DFT results

[DFT-PBEsol] In₄SbSe₃ (I4/mmm), biaxially strained by -0.5% in the (001) plane: density of states within about 0.2 eV of the Fermi level = 0.365 states/eV per atom, energy relative to the unstrained cell = 0.494 meV/atom, mean in-plane stress, positive in tension = -0.581 GPa
[DFT (LDA)] InAl₄N₂P₃ (I4̄m2), in the GaAl₄N₂P₃ lattice: density of states within about 0.2 eV of the Fermi level = 0.098 states/eV per atom
[DFT-r2SCAN] HfAu5 (Cmmm), on the lattice of HfRh5: density of states within about 0.2 eV of the Fermi level = 0.434 states/eV per atom
[DFT-r2SCAN] LaEuMn2O6 (P4/mmm): density of states within about 0.2 eV of the Fermi level = 0.650 states/eV per atom, spin polarisation near the Fermi level = 100 %, largest spin moment on one atom = 6.332 μB
[DFT-r2SCAN] MoIr₂Co (Amm2): density of states within about 0.2 eV of the Fermi level = 0.532 states/eV per atom, spin polarisation near the Fermi level = 20.44 %, shear modulus (Hill average) = 164.6 GPa, Young's modulus (Hill average) = 419.3 GPa, largest spin moment on one atom = 1.569 μB, Poisson's ratio (Hill average) = 0.274
[DFT-HSE06] Rb₂Sc₂As₂S (I4/mmm): density of states within about 0.2 eV of the Fermi level = 0.147 states/eV per atom
[DFT-PBEsol] HfMo7 (P4/mmm): density of states within about 0.2 eV of the Fermi level = 0.503 states/eV per atom
[DFT-r2SCAN] Co2NiCu3Sn2 (Pm), +0.5% uniaxial strain along [001]: density of states within about 0.2 eV of the Fermi level = 0.545 states/eV per atom, spin polarisation near the Fermi level = -29.98 %, largest spin moment on one atom = 1.603 μB
[rev-vdW-DF2] Au₃In₄Sn (P4mm), in the Cu₃In₄Sn lattice (remark: doubtful): density of states within about 0.2 eV of the Fermi level = 0.387 states/eV per atom
[vdW-DF2] Cu₂MoCl₆ (R3): density of states within about 0.2 eV of the Fermi level = 0.522 states/eV per atom, spin polarisation near the Fermi level = 100 %, largest spin moment on one atom = 1.793 μB
[BLYP] TiNi₆Pb (P4/mmm): density of states within about 0.2 eV of the Fermi level = 0.449 states/eV per atom
[DFT-PBEsol] VMnFeIn (F4̄3m) (remark: doubtful): density of states within about 0.2 eV of the Fermi level = 0.723 states/eV per atom, mean Fermi velocity = 1.788 10⁵ m/s, spin polarisation near the Fermi level = -81.46 %, shear modulus (Hill average) = 83.65 GPa, Young's modulus (Hill average) = 219.8 GPa, elastic constant C11 = 286.9 GPa
[mTASK] Cd₃SnSe₂Te₂ (R3m): density of states within about 0.2 eV of the Fermi level = 0.111 states/eV per atom
[WC] B19 VPt (Pmma): density of states within about 0.2 eV of the Fermi level = 1.003 states/eV per atom, mean Fermi velocity = 3.095 10⁵ m/s
[DFT-r2SCAN] Ta5Nb4 (Fmmm), -2.25% uniaxial strain along [010], other dimensions held: density of states within about 0.2 eV of the Fermi level = 1.277 states/eV per atom
[DFT-PBEsol] Ag₄AlSnSb₂ (P4̄m2), in the Ag₄InSnSb₂ lattice: density of states within about 0.2 eV of the Fermi level = 0.330 states/eV per atom
[BEEF-vdW] Co₂NiAl (Fm3̄m), ε_[111] = -1.6%, uniaxial: density of states within about 0.2 eV of the Fermi level = 0.820 states/eV per atom, mean Fermi velocity = 2.549 10⁵ m/s, spin polarisation near the Fermi level = -41.74 %, largest spin moment on one atom = 1.109 μB, energy relative to the unstrained cell = 3.469 meV/atom, uniaxial stress, positive in tension = -5.953 GPa
[DFT-r2SCAN] Pt₃Co₅Pd₂ (P3m1): density of states within about 0.2 eV of the Fermi level = 0.833 states/eV per atom, spin polarisation near the Fermi level = -63.17 %, largest spin moment on one atom = 2.226 μB
[DFT-r2SCAN] MoNiAg₂Al₆ (Amm2): density of states within about 0.2 eV of the Fermi level = 0.287 states/eV per atom
[DFT-HSE06] MgAuP (P6₃/mmc): density of states within about 0.2 eV of the Fermi level = 0.077 states/eV per atom
[DFT-r2SCAN] ZrTaSnTe₆ (Cm): density of states within about 0.2 eV of the Fermi level = 0.262 states/eV per atom
[DFT-HSE06] CdScPdNi (F4̄3m): density of states within about 0.2 eV of the Fermi level = 0.467 states/eV per atom, mean Fermi velocity = 7.418 10⁵ m/s
[DFT-PBEsol] Ca₂MgHgAs₄ (I4̄m2), in the Ba₂MgHgAs₄ lattice: density of states within about 0.2 eV of the Fermi level = 0.242 states/eV per atom
[DFT-HSE06] RuNi₂Al₃ (P3̄m1), biaxially strained by +1.5% in the (112̄0) plane: density of states within about 0.2 eV of the Fermi level = 0.342 states/eV per atom, energy relative to the unstrained cell = 5.354 meV/atom, mean in-plane stress, positive in tension = 4.332 GPa
[BEEF-vdW] Ti5MoRu4 (P4/mmm), +1.5% shear strain between [001] and [110]: density of states within about 0.2 eV of the Fermi level = 0.570 states/eV per atom
[DFT (LDA)] Y₄Si₅Ge (C2/m): density of states within about 0.2 eV of the Fermi level = 0.285 states/eV per atom
[GFN1-xTB (tight binding)] Ge3Si4C3 (Cm), at 8 GPa (remark: doubtful: it relaxed to a cell whose proportions differ from the given one's by over 8%): density of states within about 0.2 eV of the Fermi level = 0.070 states/eV per atom
[DFT-HSE06] Sc₅HfAg₄ (P4/mmm): density of states within about 0.2 eV of the Fermi level = 0.649 states/eV per atom
[DFT-PBEsol] Ba₂Mn₂O₅ (P4/mmm) (remark: not the ground state): density of states within about 0.2 eV of the Fermi level = 0.243 states/eV per atom, spin polarisation near the Fermi level = 52.35 %, largest spin moment on one atom = 3.109 μB
[DFT-r2SCAN] HoSeH (P-6m2) (remark: not the ground state): density of states within about 0.2 eV of the Fermi level = 1.723 states/eV per atom, mean Fermi velocity = 0.507 10⁵ m/s, spin polarisation near the Fermi level = -95.61 %, largest spin moment on one atom = 3.818 μB
[DFT-r2SCAN] V2GaC (P63/mmc), +1% uniaxial strain along [1-100]: density of states within about 0.2 eV of the Fermi level = 0.564 states/eV per atom, energy relative to the unstrained cell = 1.068 meV/atom, uniaxial stress, positive in tension = 2.914 GPa
[TM] Ga₂B₂As₃Sb (P3m1), biaxially strained by -1% in the (101̄0) plane: density of states within about 0.2 eV of the Fermi level = 0.158 states/eV per atom